formula, symmetry, system, functional, remark, result
AlScYN3, "P3m1, #156", "Zn_Al center (site 1 of 2), 1 of 8 replaced", MS0, -, largest atomic spin magnetic moment 0.083 μ_B
cinnabar-type HgTe, -, "Co_Hg center, x_Co = 8.33%", PBEsol+DMFT, -, largest lasting magnetic moment of any d shell in the paramagnetic regime 2.744 μ_B; highest instantaneous on-site magnetic moment of the d electrons 2.817 μ_B
W2Mo2Co, Cm, "(010) surface, 4.7 Å film", GGA-PBEsol, -, surface energy 3.39 J/m^2
In2AsSb, I-42d, "(110) surface, 13.4 Å film", r2SCAN meta-GGA, -, surface energy 0.50 J/m^2
Pd2SrAsP3, "Imm2, #44", -, MACE-MPA-0 (machine-learned potential), doubtful: the cell and its end members may not have kept one structure, mixing enthalpy with respect to I4/mmm SrPd2P4 and I4/mmm SrPd2As4 0.378 meV/atom
Nb2Ta2Hf(10-11) slab, "R-3m, #166", film thickness 11.7 Å, GGA-PBEsol, -, calculated energy band gap 0.00 eV
La3PAs2, Immm, -, GGA-PBEsol, -, V/N 27.9 Å^3/atom
PdRh4La6, "I-42m, #121", "Ni_Pd center, 1 of 4 replaced", GGA-PBEsol, -, substitution energy 0.81 eV
Ga6P5As, "P2, #3", "As_P^{0} center (site 2 of 3), 24-atom cell, μ_i = μ_i(pure element)", DFT-LDA, -, ΔE_f 0.20 eV
AgYSi(100) slab, "Pnma, #62", film thickness 14.1 Å, DFT-LDA, -, electronic DOS in a window of about ±0.2 eV centered on the Fermi energy 0.372 states/eV per atom
Rh3IrCa2, "R-3m, #166", "Pt_Ir center, 1 of 4 replaced", r²SCAN+rVV10, doubtful: it includes the strain energy of another functional's geometry, substitution energy -0.96 eV
CrTa12(10-11) slab, "R-3m, #166", film thickness 9.2 Å, r2SCAN meta-GGA, -, surface energy 2.59 J/m^2
ordered Sr0.5Ca0.5Si2(100) slab, "I-4m2, #119", film thickness 4.3 Å, r²SCAN+SOC, -, electronic DOS in a window of about ±0.2 eV centered on the Fermi energy 0.573 states/eV per atom
CoAl3Mo2Ti6, "Cmmm, #65", -, optPBE-vdW, -, magnetic moment 0.05 Bohr magnetons per atom
In2Pt5Rh, "Pbam, #55", -, WC, -, electronic DOS in a window of about ±0.4 eV centered on the Fermi energy 0.804 states/eV per atom
ordered Sr1.5Ca0.5Al2O5, "P1, #1", -, HSE06 hybrid DFT, -, calculated energy band gap 4.93 eV